With DD-PBE0 on HSE06 geometries, we obtain for Sr_Hf-F_O in ordered Hf₀.₅Zr₀.₅O₂ (Pc, no. 7) (polar orthorhombic phase, Hf and Zr in alternate (001) planes, charge 0, spin 1/2, on the O site with 2 Hf and 1 Zr at a mean 2.11 Å, about C1 symmetry, nucleus: Sr with 1 F at 2.25 Å and 7 O at 2.31 to 3.13 Å, part of the defect, 4.67 Å from the atom with the most spin) (remark: this charge is never the stable one; the defect's images may have set the spin's place) a nuclear quadrupole coupling constant of ⁸⁷Sr of -21.5 MHz and a Voronoi spin population of the atom of 0.007 electrons.

With r2SCAN on HSE06 geometries, we obtain for Sr on Hf's site next to interstitial Li in monoclinic HfO2 (P21/c) (charge 0, spin 1/2, about C1 symmetry, nucleus: Sr with 7 O at 2.27 to 2.52 Å, part of the defect, 4.43 Å from the atom with the most spin) (remark: this charge is never the stable one) a nuclear quadrupole coupling constant of ⁸⁷Sr of 82.2 MHz and a Voronoi spin population of the atom of 0.010 electrons.

Calculations on Hᵢ-Sr_La in hexagonal lanthanum oxide (charge -1, spin 1/2, about Cs symmetry, nucleus: Sr with 7 O at 2.44 to 2.87 Å and 1 H at 2.71 Å, part of the defect, 2.71 Å from the atom with the most spin) with hybrid DFT (HSE06) (remark: this charge is never the stable one) yield a nuclear quadrupole coupling constant of ⁸⁷Sr of 51.1 MHz, a ηQ of 0.06, a Voronoi spin population of the atom of -0.002 electrons, a s contribution to the site's PAW-sphere spin magnetisation of -0.002 electrons, a d-orbital spin population in the atom's PAW sphere of -0.002 electrons and a Nf↑ − Nf↓ in the atom's PAW sphere of 0.001 electrons.